Calculated properties

formula, space group, expt., functional, remark, result
cubic ErMn2H6, No. 216, -, HSE06, 4f levels left out, computed min. direct gap 2.84 eV
La3InSiTe7, P63, -, HSE06, -, computed min. direct gap 0.85 eV; computed energy gap including spin-orbit interaction 0.64 eV
NaTa3Ir3CuSnGeSb2, R3m, -, HSE06, -, computed min. direct gap 1.24 eV
TiO2-II, Pbcn, "TiO2 (anatase, I41/amd): smallest direct gap 3.5 eV", HSE06, -, computed min. direct gap 4.27 eV
tetragonal CdBeSe2, No. 122, -, HSE06, -, computed min. direct gap 2.78 eV; computed energy gap including spin-orbit interaction 2.66 eV; mass per unit volume 5.23 g cm⁻³; decomposition energy ΔEd (compound minus competing phases) 35 meV atom⁻¹
orthorhombic BaSn2O5, No. 55, -, HSE06, -, computed min. direct gap 3.54 eV; mass per unit volume 6.33 g cm⁻³; decomposition energy ΔEd (compound minus competing phases) 37 meV atom⁻¹
trigonal InGeSe3, No. 162, -, r²SCAN+rVV10, -, computed min. direct gap 1.45 eV
monoclinic (NO)(PF6) (nitrosyl hexafluorophosphate), No. 9, -, HSE06, -, computed min. direct gap 4.72 eV
K2SiS4, C2/c, -, HSE06, -, computed min. direct gap 3.91 eV
tetragonal MgGaAlSiN4, No. 82, -, HSE06, -, computed min. direct gap 4.66 eV; computed energy gap including spin-orbit interaction 4.50 eV
orthorhombic Ra2U2O7, No. 74, -, r²SCAN+U, -, computed min. direct gap 2.33 eV
AlSiCN, P3m1, -, r²SCAN, -, computed min. direct gap 4.30 eV
trigonal KHg2NbMo2Te3Se3, No. 157, -, HSE06, -, computed min. direct gap 1.02 eV
tetragonal Ag3SnGe4P6, No. 121, -, HSE06, -, computed min. direct gap 1.04 eV
orthorhombic CaGa2O4 (monocalcium gallate), No. 33, -, r²SCANh, -, computed min. direct gap 4.69 eV; mass per unit volume 4.46 g cm⁻³; decomposition energy ΔEd (compound minus competing phases) -2 meV atom⁻¹
NaNbO3, Pmc21, "optical gap 3.52 eV (orthorhombic, powder, diffuse reflectance Tauc plot)", r²SCAN, -, computed min. direct gap 2.89 eV
orthorhombic Al2TiO5 (dialuminium titanium pentaoxide), No. 62, -, HSE06, -, computed min. direct gap 4.79 eV
monoclinic Bi3SbS6, No. 12, -, r²SCAN+D4, -, computed min. direct gap 1.15 eV
trigonal AgScS2, No. 164, -, HSE06, -, computed min. direct gap 2.27 eV
triclinic Mn3TaO8, No. 1, -, HSE06, -, computed min. direct gap 2.54 eV; mass per unit volume 6.61 g cm⁻³
CdZnSiSe4, I-4, -, HSEsol, -, computed min. direct gap 2.68 eV; mass per unit volume 5.14 g cm⁻³; decomposition energy ΔEd (compound minus competing phases) 12 meV atom⁻¹
CaGaO(BO3), Ccc2, -, HSE06, -, computed min. direct gap 5.93 eV; computed energy gap including spin-orbit interaction 5.86 eV
monoclinic GeSbTe3, No. 7, -, HSE06, -, computed min. direct gap 1.79 eV; mass per unit volume 5.02 g cm⁻³; decomposition energy ΔEd (compound minus competing phases) 35 meV atom⁻¹
orthorhombic CdSbAs, No. 33, -, HSE06, -, computed min. direct gap 1.13 eV